gas-phase reaction Mo((CH3)3CN)2(N(CH3)2)2 → MoH((CH3)3CN)2(N(CH3)2) + CH3NCH2 | r²SCAN-D4//PBE0-D3(BJ) (remark: the same calculation in ωB97M-V missed its lab check on main-group barriers) | activation enthalpy ΔH‡ at 298 K, one step 190.2 kJ/mol
gas-phase reaction Mo(N(CH3)2)4 + cyclo[CH2SiH2CH2SiH2] → Mo(CH2SiH2CH2SiH2N(CH3)2)(N(CH3)2)3, second reactant: a molecular model of a carbosilane ring of two Si; surface modeled: a low-k organosilicate | r²SCAN-D4//ωB97X-D3(BJ) (remark: not checked against measurements; another of the model's groups binds in the highest saddle, which may lie too low) | activation enthalpy at 298 K relative to the separated reactants on the singlet surface 50.6 kJ/mol
gas-phase reaction SnH3(NiPr2) → SnH4 + iPrN=CMe2 | r²SCAN-D4//PBE0-D3(BJ) (remark: not checked against measurements) | ΔH‡_298K for a single step 216.4 kJ/mol
gas-phase reaction Al(CH3)2I → Al(CH2)I + CH4 | RPBE//PBE0-D3(BJ) (remark: the same calculation in ωB97M-V missed its lab check on main-group barriers) | activation enthalpy ΔH‡ at 298 K, one step 302.7 kJ/mol
oxidative addition reaction RuCl2(CO)2 + NH3 → RuH(NH2)Cl2(CO)2 in the gas phase | PBE0-D3(BJ)//ωB97X-D3(BJ) (remark: the same calculation in ωB97M-V missed its lab check on activation energies) | activation enthalpy at 298 K relative to the separated reactants on the singlet surface 81.3 kJ/mol
gas-phase reaction ZrCp2(NMe2)2 → ZrCp2H(NMe2) + MeN=CH2 | ωB97M-V//PBE0-D3(BJ) (remark: not checked against measurements) | ΔH‡_298K for a single step 198.8 kJ/mol | ΔG^‡ for one step at 298 K, 1 bar 201 kJ/mol | ΔG^‡ for one step at 500 K, 1 bar 202 kJ/mol | ΔG^‡ for one step at 700 K, 1 bar 205 kJ/mol
gas-phase reaction InCp + H2O → In(OH) + CpH | ωB97M(2)//PBE0-D3(BJ) (remark: not checked against measurements; the barrier from the reactants' complex may be much higher) | ΔH^‡ at 298 K for one step, referenced to isolated reactants 73.6 kJ/mol
gas-phase reaction GeCl3(OEt) → GeCl3(OH) + C2H4 | CCSD(T)//PBE0-D3(BJ) (remark: not checked against measurements) | ΔH‡_298K for a single step 248.5 kJ/mol
gas-phase reaction Mo(O)HF2 → MoOF + HF | PBE0-D3(BJ)//ωB97M-V (remark: not checked against measurements; the products need a change of spin) | ΔH‡_298K for a single step 223.8 kJ/mol
gas-phase reaction Si(nPr)Cl3 + NH3 → SiCl3(NH2) + C3H8 | PBE0-D3(BJ) (remark: not checked against measurements; the barrier from the reactants' complex may be much higher) | ΔH^‡ at 298 K for one step, referenced to isolated reactants 192.8 kJ/mol | activation entropy at 298 K and 1 bar for a single step, relative to separated reactants -153 J/(mol K)
reaction of CuCl with Si2Cl6 to form Cu(SiCl3) and SiCl4 in the gas phase | PBE0-D3(BJ)//ωB97X-D3(BJ) (remark: not checked against measurements) | activation enthalpy at 298 K relative to the separated reactants on the singlet surface -13.9 kJ/mol
metathesis reaction TiBr4 + SiCl4 → TiBr3Cl + SiBrCl3 in the gas phase | ωB97M-V//ωB97X-D3(BJ) (remark: not checked against measurements) | activation enthalpy at 298 K relative to the separated reactants on the singlet surface 126.6 kJ/mol
addition MoO2F2(g) + HI(g) → MoO(OH)F2I(g) | PW6B95-D3(BJ)//ωB97X-D3(BJ) (remark: not checked against measurements) | activation enthalpy at 298 K relative to the separated reactants on the singlet surface 54.7 kJ/mol
gas-phase reaction HfCp2(OiPr)2 → HfCp2H(OiPr) + Me2CO | PBE0-D3(BJ) (remark: not checked against measurements) | ΔH‡_298K for a single step 205.8 kJ/mol | activation entropy ΔS‡ at T = 298 K and p = 1 bar for a single step -9 J/(mol K)
the gas-phase reaction Mo(iPrCp)2H2 + NH3 → Mo(iPrCp)H2(NH2) + iPrCpH | ωB97M(2)//PBE0-D3(BJ) (remark: not checked against measurements; the saddle lies below the separated products; the functionals disagree widely; the barrier from the reactants' complex may be much higher) | ΔH^‡ at 298 K for one step, referenced to isolated reactants 209.9 kJ/mol
metathesis reaction WOF4 + Si2H6 → WH(O)F3 + SiH3SiH2F in the gas phase | r²SCAN-D4//ωB97X-D3(BJ) (ωB97X-V for some structures) (remark: not checked against measurements) | activation enthalpy at 298 K relative to the separated reactants on the singlet surface 80.1 kJ/mol
the gas-phase protolysis NiCl2 + HCOOH → Ni(HCOO)Cl + HCl | PW6B95-D3(BJ)//ωB97X-D3(BJ) (remark: the same calculation in ωB97M-V missed its lab check on activation energies; the saddle lies below the separated products) | activation enthalpy at 298 K relative to the separated reactants on the triplet surface -20.7 kJ/mol
gas-phase reaction SiH3N(CH3)2 + CH3OH → SiH3OCH3 + HN(CH3)2 | PBE0-D3(BJ)//ωB97X-D3(BJ) (remark: the same calculation in ωB97M-V missed its lab check on activation energies) | activation enthalpy at 298 K relative to the separated reactants on the singlet surface 43.9 kJ/mol
gas-phase reaction InCl2(OMe) → InHCl2 + HCHO | r²SCAN-D4//PBE0-D3(BJ) (remark: not checked against measurements) | ΔH‡_298K for a single step 126.7 kJ/mol
the gas-phase reaction Pt(dmap)2 + H2O → Pt(OH)(dmap) + Hdmap, dmap: 1-dimethylamino-2-propoxo | r²SCAN-D4//PBE0-D3(BJ) (remark: not checked against measurements; the saddle lies below the separated products; the barrier from the reactants' complex may be much higher) | ΔH^‡ at 298 K for one step, referenced to isolated reactants 83.0 kJ/mol
gas-phase reaction SiPh(OMe)3 + NH3 → Si(NH2)(OMe)3 + C6H6 | r²SCAN-D4//PBE0-D3(BJ) (remark: not checked against measurements; the barrier from the reactants' complex may be much higher) | ΔH^‡ at 298 K for one step, referenced to isolated reactants 167.8 kJ/mol
gas-phase reaction TiCp(OMe)3 + HF → TiF(OMe)3 + CpH | ωB97M-V//PBE0-D3(BJ) (remark: not checked against measurements; the barrier from the reactants' complex may be much higher) | ΔH^‡ at 298 K for one step, referenced to isolated reactants 48.6 kJ/mol | G_TS − ΣG(separated reactants) at 298 K and 1 bar, one step 92 kJ/mol | G_TS − ΣG(separated reactants) at 500 K and 1 bar, one step 122 kJ/mol | G_TS − ΣG(separated reactants) at 700 K and 1 bar, one step 152 kJ/mol
the gas-phase silylation HfF4 + SiH4 → Hf(SiH3)F3 + HF | PW6B95-D3(BJ)//ωB97X-D3(BJ) (remark: not checked against measurements; the saddle lies below the separated products) | activation enthalpy at 298 K relative to the separated reactants on the singlet surface 196.1 kJ/mol
gas-phase reaction Mo(N(CH3)2)4 → MoH(N(CH3)2)3 + CH3NCH2 | optB88-vdW//PBE0-D3(BJ) (remark: the same calculation in ωB97M-V missed its lab check on main-group barriers; the saddle lies below the separated products; the products need a change of spin) | activation enthalpy ΔH‡ at 298 K, one step 87.6 kJ/mol
gas-phase reaction Ti(NEtMe)4 → Ti(NHMe)(NEtMe)3 + C2H4 | ωB97M-V//PBE0-D3(BJ) (remark: not checked against measurements) | ΔH‡_298K for a single step 269.9 kJ/mol | ΔG^‡ for one step at 298 K, 1 bar 274 kJ/mol | ΔG^‡ for one step at 500 K, 1 bar 276 kJ/mol | ΔG^‡ for one step at 700 K, 1 bar 277 kJ/mol
insertion channel of the gas-phase SiH2 + Si(CH3)4 reaction leading to CH3SiH2Si(CH3)2CH3 | CCSD(T)//ωB97X-D3(BJ) (remark: the same calculation in ωB97M-V missed its lab check on activation energies) | activation enthalpy at 298 K relative to the separated reactants on the singlet surface 47.2 kJ/mol
gas-phase oxidative addition of SiH2Cl2 to Ru(dmbd)(CO)2 to give Ru(SiH2Cl)(dmbd)Cl(CO)2, dmbd: 2,3-dimethylbutadiene | PBE0-D3(BJ)//ωB97X-D3(BJ) (remark: the same calculation in ωB97M-V missed its lab check on activation energies; part of the path wasn't followed, so the barrier may be higher) | activation enthalpy at 298 K relative to the separated reactants on the singlet surface -9.2 kJ/mol
gas-phase reaction SiH3(NEt2) → SiH3(NHEt) + C2H4 | ωB97M(2)//PBE0-D3(BJ) (remark: not checked against measurements) | ΔH‡_298K for a single step 286.9 kJ/mol
gas-phase reaction Al(N(CH3)2)2(EtCp) → Al(cyclo[C(CH2CH2)CHCHCHCH])(N(CH3)2) + HN(CH3)2 | PBE0-D3(BJ) (remark: the same calculation in ωB97M-V missed its lab check on main-group barriers; a bond opens before this saddle, over an unknown barrier) | activation enthalpy ΔH‡ at 298 K, one step 143.5 kJ/mol | one-step entropy of activation (298 K, 1 bar) -7 J/(mol K)
the gas-phase reaction BBr3 + NH3 → BBr2(NH2) + HBr | ωB97M-V//PBE0-D3(BJ) (remark: not checked against measurements; the barrier from the reactants' complex may be much higher) | ΔH^‡ at 298 K for one step, referenced to isolated reactants 0.7 kJ/mol | G_TS − ΣG(separated reactants) at 298 K and 1 bar, one step 44 kJ/mol | G_TS − ΣG(separated reactants) at 500 K and 1 bar, one step 74 kJ/mol | G_TS − ΣG(separated reactants) at 700 K and 1 bar, one step 105 kJ/mol
gas-phase reaction Al(iPr-amd)(C2H5)2 → Al(CH3CH(CH3)NC(CH2)NCH(CH3)CH3)(C2H5) + C2H6, iPr-amd: N,N'-diisopropylacetamidinate | ωB97M(2)//PBE0-D3(BJ) (remark: the same calculation in ωB97M-V missed its lab check on main-group barriers) | activation enthalpy ΔH‡ at 298 K, one step 255.7 kJ/mol
bimolecular gas-phase abstraction step CH3 + HfCl4 → CH3Cl + HfCl3 | CCSD(T)//ωB97X-D3(BJ) (remark: the same calculation in ωB97M-V missed its lab check on activation energies; the saddle lies below the separated products; strong spin-orbit coupling is left out; its basis overbinds saddles with such heavy atoms, so the barrier is probably too low) | activation enthalpy at 298 K relative to the separated reactants on the doublet surface 127.2 kJ/mol